DFT results

Mg₃In₃Ge₂ (P6₃/mcm) by r²SCAN => volumetric mass density 5.31 g/cc, formation energy with respect to competing phases 199 meV atom⁻¹, E_coh 2.51 eV atom⁻¹, electronic density of states at the Fermi level N(EF) 0.44 per eV per atom
Zr₄Mo₃Re₂Tc₃ (P-6m2) by r²SCAN => volumetric mass density 10.38 g/cc, formation energy with respect to competing phases 44 meV atom⁻¹, E_coh 6.36 eV atom⁻¹, electronic density of states at the Fermi level N(EF) 1.07 per eV per atom
Sc₃Si₅ (Fdd2) by r²SCAN => volumetric mass density 3.36 g/cc, formation energy with respect to competing phases 32 meV atom⁻¹, E_coh 5.05 eV atom⁻¹, electronic density of states at the Fermi level N(EF) 0.34 per eV per atom
HfZrCl₈ (C2) by r2SCAN+rVV10 => volumetric mass density 3.62 g/cc, formation energy with respect to competing phases 33 meV atom⁻¹, E_coh 4.45 eV atom⁻¹
Cs₂Cd₃SnSe₆ (C2/c) by r2SCAN+rVV10 => volumetric mass density 4.99 g/cc, formation energy with respect to competing phases 2 meV atom⁻¹, E_coh 3.03 eV atom⁻¹
Au₂Be (I4/mmm) by LDA => volumetric mass density 16.35 g/cc, formation energy with respect to competing phases -10 meV atom⁻¹, electronic density of states at the Fermi level N(EF) 0.24 per eV per atom
K₅SnP₃ (P2₁/c) by r2SCAN+rVV10 => volumetric mass density 2.54 g/cc, formation energy with respect to competing phases -11 meV atom⁻¹, E_coh 2.59 eV atom⁻¹
Na₂Sr₂N (P-3m1) by r²SCAN => volumetric mass density 2.35 g/cc, formation energy with respect to competing phases 3 meV atom⁻¹, E_coh 2.51 eV atom⁻¹, electronic density of states at the Fermi level N(EF) 0.37 per eV per atom